Q: What does r2SCAN give for Nb8Ge (110) in #69 (film thickness 8.3 Å)?
A: The near-Fermi-level density of states (DOS, window half-width ≈ 0.2 eV) is 0.910 states/eV per atom.

Q: What does optB88-vdW give for B19 MoRh (001) (film thickness 14.3 Å)?
A: The near-Fermi-level density of states (DOS, window half-width ≈ 0.2 eV) is 0.875 states/eV per atom.

Task: estimate the HSE06 result for the (110) surface of Ga-III in I4/mmm (14.0 Å film) (remark: doubtful).
Answer: near-Fermi-level density of states (DOS, window half-width ≈ 0.2 eV) 0.319 states/eV per atom

Q: What does PBEsol give for NiCu2 in #164?
A: The near-Fermi-level density of states (DOS, window half-width ≈ 0.2 eV) is 0.590 states/eV per atom and the ⟨vF⟩ is 4.778 10⁵ m/s.

Q: What does PBEsol give for RuCo2CuAl4 (100) in #139 (film thickness 3.9 Å) (remark: doubtful)?
A: The near-Fermi-level density of states (DOS, window half-width ≈ 0.2 eV) is 0.951 states/eV per atom.

Task: estimate the HSEsol+SOC result for NbAu in Cmme.
Answer: near-Fermi-level density of states (DOS, window half-width ≈ 0.2 eV) 0.583 states/eV per atom and ⟨vF⟩ 5.475 10⁵ m/s

Task: estimate the r2SCAN result for Ti3PdNi2 (110) in #123 (film thickness 7.9 Å).
Answer: near-Fermi-level density of states (DOS, window half-width ≈ 0.2 eV) 1.107 states/eV per atom

Q: What does r2SCAN+SOC give for Cu2SnTe3 (100) in #44 (film thickness 8.6 Å)?
A: The near-Fermi-level density of states (DOS, window half-width ≈ 0.2 eV) is 0.477 states/eV per atom.

Task: estimate the TASK result for Hf6GaBi2 in #189.
Answer: near-Fermi-level density of states (DOS, window half-width ≈ 0.2 eV) 0.264 states/eV per atom

Q: What does PBEsol give for NbVSi (001) in #62 (film thickness 7.9 Å) (remark: doubtful: the average over energy may be far from the value at the Fermi level itself, and can even change the other way)?
A: The near-Fermi-level density of states (DOS, window half-width ≈ 0.2 eV) is 0.733 states/eV per atom.

Task: estimate the HISS+SOC result for Ta4NbW (110) in #123 (film thickness 6.9 Å).
Answer: near-Fermi-level density of states (DOS, window half-width ≈ 0.2 eV) 0.829 states/eV per atom

Q: What does PBEsol give for the (101) surface of Y3Ag2In in P4/mmm (10.3 Å film)?
A: The near-Fermi-level density of states (DOS, window half-width ≈ 0.2 eV) is 1.122 states/eV per atom.